Calculations on In3Co4Mn (space group #166) ((0001) plane strained biaxially by +1%) with HSE06 yield a theoretical band-gap energy of 0.00 eV. With rev-vdW-DF2, we obtain for MoTiS2Te2 (space group #187) a theoretical band-gap energy of 0.00 eV. With TPSS, we obtain for Pt3CoGeSi3 (space group #6) ((010) plane strained biaxially by -0.8%) a theoretical band-gap energy of 0.00 eV. With HSE06+D3(BJ), we obtain for C12H9NOS2 (space group #14) (remark: doubtful: the cell isn't fully relaxed) a theoretical band-gap energy of 3.57 eV. With GGA-PBEsol, we obtain for NiRu2Si2 (space group #156) a theoretical band-gap energy of 0.00 eV. With HSE06, we obtain for Co2PtAl3 (space group P4/mmm) a theoretical band-gap energy of 0.00 eV. Experiment gives GaP (cubic, F-43m) a band gap of 2.26 eV (300 K). With HSEsol+SOC, we obtain for rock-salt GaP (space group Fm-3m) a theoretical band-gap energy of 0.00 eV. Calculations on CoCuSb2O7 (space group #5) (under 8 GPa pressure) with r²SCAN yield a theoretical band-gap energy of 0.00 eV. Calculations on HfRb4S4 (space group #121) (under 4 GPa pressure) with DSH yield a theoretical band-gap energy of 5.14 eV. With ωB97X, we obtain for UCa2P2O10 (space group #12) a theoretical band-gap energy of 9.66 eV. With GGA-PBEsol, we obtain for Mo9Ta2 (space group #12) (shear strain of +2.25% between the [001] and [010] directions) a theoretical band-gap energy of 0.00 eV. With HSE06, we obtain for a sheet of MgCl2 a theoretical band-gap energy of 7.49 eV. Calculations on HoAgO2 (space group #166) with HSE06 (remark: not the ground state) yield a theoretical band-gap energy of 2.43 eV. With mTASK, we obtain for GaNiTi4N2 (space group #187) (-1% strain applied along the [1-100] axis) a theoretical band-gap energy of 0.00 eV. Calculations on HgPb2S2Cl2 (space group #12) with LDA yield a theoretical band-gap energy of 1.81 eV. With vdW-DF2, we obtain for C3H20N4S10 (space group #42) a theoretical band-gap energy of 1.43 eV. With HSE06, we obtain for CuAg2SbSe4 (space group #38) a theoretical band-gap energy of 0.00 eV. Calculations on AlRuIn2O6 (space group #148) with WC yield a theoretical band-gap energy of 0.00 eV. Calculations on BiY4S3 (space group #139) with HSE06 yield a theoretical band-gap energy of 0.00 eV. Calculations on AgSbH6 (space group I4/mmm) with SOGGA yield a theoretical band-gap energy of 0.00 eV. Calculations on PdSnBi (space group R-3m) with rVV10 yield a theoretical band-gap energy of 0.00 eV. With HSE06, we obtain for HgCrTe4 (space group #10) a theoretical band-gap energy of 0.00 eV. With HSE06, we obtain for Mo3W2Al4 (space group #164) a theoretical band-gap energy of 0.00 eV. Calculations on HgCd5S3TeSe2 (space group #8) (under biaxial strain of -2.4% in the (001) plane, other dimensions fixed) with GGA-PBEsol yield a theoretical band-gap energy of 0.19 eV.